First-principles data

r2SCAN meta-GGA gives AlPd<sub>2</sub>Ba<sub>2</sub> (Fdd2) a plasma frequency ω<sub>p</sub> of 2.26 eV, an rms Fermi velocity ⟨v_F²⟩^(1/2) of 2.96 ×10⁵ m/s, a ρλ of 30.7 ×10⁻¹⁶ Ω m², a min. plasma freq. of 1.85 eV, a Drude plasma energy (maximum over directions) of 2.54 eV and a resistivity scaling figure of merit ρλ for the best axis of 26.8 ×10⁻¹⁶ Ω m².

r2SCAN meta-GGA predicts that PtRhWV (Pmmm) has a plasma frequency ω<sub>p</sub> of 6.15 eV, an rms Fermi velocity ⟨v_F²⟩^(1/2) of 6.50 ×10⁵ m/s, a ρλ of 8.87 ×10⁻¹⁶ Ω m², a min. plasma freq. of 6.13 eV, a Drude plasma energy (maximum over directions) of 6.18 eV and a resistivity scaling figure of merit ρλ for the best axis of 8.53 ×10⁻¹⁶ Ω m².

r2SCAN meta-GGA gives PdYP (Pnma) a plasma frequency ω<sub>p</sub> of 0.49 eV, an rms Fermi velocity ⟨v_F²⟩^(1/2) of 3.10 ×10⁵ m/s, a ρλ of 721 ×10⁻¹⁶ Ω m², a min. plasma freq. of 0.28 eV, a Drude plasma energy (maximum over directions) of 0.67 eV and a resistivity scaling figure of merit ρλ for the best axis of 406 ×10⁻¹⁶ Ω m².

r2SCAN meta-GGA predicts that NiCo<sub>2</sub>Ti<sub>6</sub> (Fmmm) has a plasma frequency ω<sub>p</sub> of 3.76 eV, an rms Fermi velocity ⟨v_F²⟩^(1/2) of 3.37 ×10⁵ m/s, a ρλ of 12.5 ×10⁻¹⁶ Ω m², a min. plasma freq. of 3.39 eV, a Drude plasma energy (maximum over directions) of 3.99 eV and a resistivity scaling figure of merit ρλ for the best axis of 11.3 ×10⁻¹⁶ Ω m².

r2SCAN meta-GGA predicts that Rh<sub>2</sub>FeCa<sub>2</sub> (Immm) has a plasma frequency ω<sub>p</sub> of 3.47 eV, an rms Fermi velocity ⟨v_F²⟩^(1/2) of 4.69 ×10⁵ m/s, a ρλ of 20.5 ×10⁻¹⁶ Ω m², a min. plasma freq. of 2.95 eV, a Drude plasma energy (maximum over directions) of 3.73 eV and a resistivity scaling figure of merit ρλ for the best axis of 16.9 ×10⁻¹⁶ Ω m².

r2SCAN meta-GGA gives In<sub>7</sub>Ni<sub>2</sub>La<sub>3</sub> (Cmmm) a plasma frequency ω<sub>p</sub> of 3.34 eV, an rms Fermi velocity ⟨v_F²⟩^(1/2) of 4.35 ×10⁵ m/s, a ρλ of 20.1 ×10⁻¹⁶ Ω m², a min. plasma freq. of 1.93 eV, a Drude plasma energy (maximum over directions) of 3.89 eV and a resistivity scaling figure of merit ρλ for the best axis of 15.0 ×10⁻¹⁶ Ω m².

r2SCAN meta-GGA gives monoclinic Er3NiSi3 (#12) a plasma frequency ω<sub>p</sub> of 2.40 eV, an rms Fermi velocity ⟨v_F²⟩^(1/2) of 2.83 ×10⁵ m/s, a ρλ of 25.7 ×10⁻¹⁶ Ω m², a min. plasma freq. of 2.11 eV, a Drude plasma energy (maximum over directions) of 2.83 eV and a resistivity scaling figure of merit ρλ for the best axis of 18.9 ×10⁻¹⁶ Ω m².

r2SCAN meta-GGA predicts that RhCo<sub>3</sub>Sb<sub>4</sub> (P2/m) has a plasma frequency ω<sub>p</sub> of 3.19 eV, an rms Fermi velocity ⟨v_F²⟩^(1/2) of 3.71 ×10⁵ m/s, a ρλ of 19.2 ×10⁻¹⁶ Ω m², a min. plasma freq. of 3.16 eV, a Drude plasma energy (maximum over directions) of 3.22 eV and a resistivity scaling figure of merit ρλ for the best axis of 18.0 ×10⁻¹⁶ Ω m².

r2SCAN meta-GGA predicts that LaNiAgSi2 (P4/nmm) has a plasma frequency ω<sub>p</sub> of 4.50 eV, an rms Fermi velocity ⟨v_F²⟩^(1/2) of 6.47 ×10⁵ m/s, a ρλ of 16.2 ×10⁻¹⁶ Ω m², a min. plasma freq. of 2.84 eV, a Drude plasma energy (maximum over directions) of 5.13 eV and a resistivity scaling figure of merit ρλ for the best axis of 12.5 ×10⁻¹⁶ Ω m².

r2SCAN meta-GGA predicts that Al<sub>7</sub>Ag<sub>2</sub>YCa<sub>2</sub> (R-3m) has a plasma frequency ω<sub>p</sub> of 4.27 eV, an rms Fermi velocity ⟨v_F²⟩^(1/2) of 6.16 ×10⁵ m/s, a ρλ of 18.0 ×10⁻¹⁶ Ω m², a min. plasma freq. of 3.23 eV, a Drude plasma energy (maximum over directions) of 4.70 eV and a resistivity scaling figure of merit ρλ for the best axis of 14.9 ×10⁻¹⁶ Ω m².

r2SCAN meta-GGA gives SrRhCuGe2 (I-4m2) a plasma frequency ω<sub>p</sub> of 4.96 eV, an rms Fermi velocity ⟨v_F²⟩^(1/2) of 5.54 ×10⁵ m/s, a ρλ of 11.7 ×10⁻¹⁶ Ω m², a min. plasma freq. of 4.85 eV, a Drude plasma energy (maximum over directions) of 5.01 eV and a resistivity scaling figure of merit ρλ for the best axis of 10.8 ×10⁻¹⁶ Ω m².

r2SCAN meta-GGA gives Os<sub>2</sub>KO<sub>6</sub> (P-1) a plasma frequency ω<sub>p</sub> of 1.43 eV, an rms Fermi velocity ⟨v_F²⟩^(1/2) of 1.92 ×10⁵ m/s, a ρλ of 50.1 ×10⁻¹⁶ Ω m², a min. plasma freq. of 1.13 eV, a Drude plasma energy (maximum over directions) of 1.82 eV and a resistivity scaling figure of merit ρλ for the best axis of 32.7 ×10⁻¹⁶ Ω m².